DFT results

## monoclinic Ir8 Sr3 Y1 [Cm, #8]
PBEsol results
density of states within about 0.4 eV of the Fermi energy: 0.861 states/eV per atom

## V3PN [Cmcm], (110) surface, 8.8 Å film
HSE06 results
remark: doubtful: it includes the strain energy of another functional's geometry
surface formation energy: 2.3 J/m^2